DFT results

Calculations on Ba2BiCaN (P4/mmm) with DFT-PBEsol yield a heat of formation of -0.85 eV per atom. With DFT-PBEsol, we obtain for the Cd2Zr(110) surface (I4/mmm) (8.8 Å thick) a work function φ of 3.95 eV. Calculations on the point defect Fe_Si in ordered Si0.5Ge0.5 (P-6m2) (site fraction 1/18) with DFT-PBE yield a total spin moment ms of the cell of 1.925 μ_B and a maximum site-projected spin moment of 1.950 μ_B. With HSE03, we obtain for the BiKS2(110) surface (P4/mmm) (11.8 Å thick) (remark: doubtful: the step to a band edge, which was taken from another method's bands, may not hold here) an electron affinity (EA) of 4.08 eV.